| compound | space group | case | functional | remark | result |
|---|---|---|---|---|---|
| amorphous In-Ga-Zn oxide (In:Ga:Zn = 2:1:1) | - | Zn atom (bonded to 5 O; 3.48 Å from the defect) at an O vacancy holding one H (charge -1; as H on metal; the missing O was bonded to 1 In, 1 Ga and 1 Zn; nearest metals Zn at 1.9 Å, In at 2.2 Å, Ga at 2.4 Å, Ga at 3.0 Å and Ga at 3.4 Å) | LAK on r2SCAN geometries | such values missed their lab check; a learned potential made the glass; metals trap two of the electrons, and in HSE06 such forms are almost never as stable as charge +1; includes a lasting rearrangement of the glass | quadrupole coupling C_Q of ⁶⁷Zn -11.7 MHz |
| 2H-phase MoSe₂ (P63/mmc) with 12.5% substitution of Nb for Mo (dopant density 2.0×10²¹ cm⁻³) | - | layered bulk crystal, periodic neutral dopants, pristine r2SCAN+rVV10 cell, no SOC | HSE06 on r2SCAN+rVV10 geometries | not checked against measurements | magnetic moment per dopant 0.32 μB; magnetic moment on Nb 0.06 μB; magnetic moment on Nb's neighbors 0.01 μB |
| β-gallium sesquioxide | - | germanium-for-gallium substitution next to a gallium-site vacancy, charge -1, spin 1/2, on the Ga site with 4 O at a mean 1.84 Å and the Ga site with 4 O at a mean 1.84 Å, about Cs symmetry, nucleus: O with 3 Ga at 1.84 to 1.96 Å, 2.47 Å from the atom with the most spin | DFT-HSE06 | this charge is never the stable one | principal ¹⁷O hyperfine value (smallest in size) -1.81 MHz; principal ¹⁷O hyperfine value (middle in size) -1.88 MHz; principal ¹⁷O hyperfine value (largest in size) -27.2 MHz; core-polarization part of the isotropic ¹⁷O hyperfine coupling 6.58 MHz |
| amorphous In-Zn-O with In:Zn = 1:3 | - | O atom (bonded to 2 In and 2 Zn; 2.71 Å from the defect) at interstitial H (charge -1; as H on metal; nearest metals In at 2.0 Å, In at 2.1 Å, Zn at 2.4 Å, Zn at 2.6 Å and Zn at 2.7 Å) | HSE06 on r2SCAN geometries | such values missed their lab check; a learned potential made the glass; usually not the lowest form at this charge | quadrupole coupling C_Q of ¹⁷O -1.44 MHz |
| H₂* → 2 H* on EtCp-precovered Rh(111) (2.5 EtCp/nm²) | - | lateral cell area: 1.57 nm² | RPBE//rev-vdW-DF2 | it binds differently on the clean surface; the clean surface's cell may differ in width | energy of the transition state less that on the clean surface, both relative to the gas 0.50 eV |
| the gas-phase dissociation Hf(OMe)3(SMe)⁻ → Hf(OMe)2(SMe)⁻ + OCH3 | - | - | ωB97M-V//ωB97X-D3(BJ) | not checked against measurements; the ion is at best metastable; a dipole-bound anion wouldn't show in this basis | dissociation energy at 0 K 4.37 eV |
| bcc Mo Σ13(431)[-111] symmetric tilt GB with Al solute | - | occupying Mo lattice sites, 3.95 solutes per nm² | DFT-r2SCAN | - | shortest Al-Mo distance 2.51 Å; shortest Al-Al distance 2.73 Å; Bader charge of the Al solute 0.96 e; expansion normal to the boundary, relative to the clean one -0.06 Å |
| α-aluminum(III) oxide | R-3c | bromine-for-oxygen substitution, spin magnetic moments of 0 and 1 μB in charge states +1 and 0, respectively | DFT-r2SCAN | one charge is never the lowest (negative U); one vibration describes it poorly; one charge would lose its carrier to a band; from an extrapolated curve; such values missed their lab check | Huang Rhys factor (charge 0, from the geometry of charge +1) 64 |